Calculated properties

PBEsol+DMFT predicts that HfNbSnS6 [Cm] has a largest long-lived d-shell local moment in the paramagnetic state of 0.164 Bohr magnetons, a maximum short-time (τ = 0) d-shell moment of 1.655 Bohr magnetons and a QP mass enhancement of 1.092.
PBEsol+DMFT predicts that BaNiO3 [P63mc] (+0.75% biaxial strain in the (0001) plane) has a largest long-lived d-shell local moment in the paramagnetic state of 0.040 Bohr magnetons and a maximum short-time (τ = 0) d-shell moment of 1.183 Bohr magnetons.
PBEsol+DMFT predicts that Sr2FeTaO6 [P4/mmm, No. 123] has a largest long-lived d-shell local moment in the paramagnetic state of 4.597 Bohr magnetons and a maximum short-time (τ = 0) d-shell moment of 4.637 Bohr magnetons.
PBEsol+DMFT gives Ti2O [P42/mnm, No. 136] a largest long-lived d-shell local moment in the paramagnetic state of 0.136 Bohr magnetons, a maximum short-time (τ = 0) d-shell moment of 1.593 Bohr magnetons and a QP mass enhancement of 1.251.